Calculated properties

Ba2RuZn4 [I4/mmm] by r2SCAN → stiffness matrix element C11 78.6 GPa, stiffness matrix element C12 29.9 GPa, stiffness matrix element C13 18.1 GPa, stiffness matrix element C33 55.4 GPa, stiffness matrix element C44 5.2 GPa, stiffness matrix element C66 14.1 GPa
SrNiSi [P213] by r2SCAN → stiffness matrix element C11 113 GPa, stiffness matrix element C12 56.3 GPa, stiffness matrix element C44 39.6 GPa
TiTaMo4 [Cmmm] by r2SCAN → stiffness matrix element C11 366 GPa, stiffness matrix element C12 144 GPa, stiffness matrix element C13 191 GPa, stiffness matrix element C22 379 GPa, stiffness matrix element C23 142 GPa, stiffness matrix element C33 363 GPa
Ag3AuF12 [P-1] by r2SCAN → stiffness matrix element C44 8.7 GPa, stiffness matrix element C55 5.9 GPa, stiffness matrix element C66 18.6 GPa, stiffness matrix element C14 1.4 GPa, stiffness matrix element C15 -2.5 GPa, stiffness matrix element C16 0.3 GPa
Sr2IrAuAl4 [Amm2] by r2SCAN → stiffness matrix element C44 24.0 GPa, stiffness matrix element C55 29.4 GPa, stiffness matrix element C66 64.4 GPa
BaIrZnIn [R3m] by r2SCAN → stiffness matrix element C11 96.3 GPa, stiffness matrix element C12 62.6 GPa, stiffness matrix element C13 40.2 GPa, stiffness matrix element C33 64.6 GPa, stiffness matrix element C44 17.3 GPa, stiffness matrix element C14 -4.6 GPa
CaGa2Te4 [I-4] by r2SCAN+rVV10 → stiffness matrix element C11 59.1 GPa, stiffness matrix element C12 18.2 GPa, stiffness matrix element C13 18.9 GPa, stiffness matrix element C33 20.1 GPa, stiffness matrix element C44 13.8 GPa, stiffness matrix element C66 7.7 GPa
Ca3Ag3Sb2P [P-62m] by r2SCAN → stiffness matrix element C11 106 GPa, stiffness matrix element C12 38.3 GPa, stiffness matrix element C13 34.4 GPa, stiffness matrix element C33 103 GPa, stiffness matrix element C44 36.0 GPa
Sc2Ti2O7 [C2/m] by r2SCAN → stiffness matrix element C11 285 GPa, stiffness matrix element C12 121 GPa, stiffness matrix element C13 114 GPa, stiffness matrix element C22 180 GPa, stiffness matrix element C23 105 GPa, stiffness matrix element C33 218 GPa
Co2Te [Cmcm] by r2SCAN+rVV10 → stiffness matrix element C11 101 GPa, stiffness matrix element C12 24.0 GPa, stiffness matrix element C13 10.6 GPa, stiffness matrix element C22 42.8 GPa, stiffness matrix element C23 26.8 GPa, stiffness matrix element C33 115 GPa
MgAu2Ga2 [P63/mmc] by r2SCAN → stiffness matrix element C11 104 GPa, stiffness matrix element C12 82.4 GPa, stiffness matrix element C13 73.4 GPa, stiffness matrix element C33 120 GPa, stiffness matrix element C44 3.9 GPa
zinc (Zn) [C2/m] by r2SCAN → stiffness matrix element C46 0.5 GPa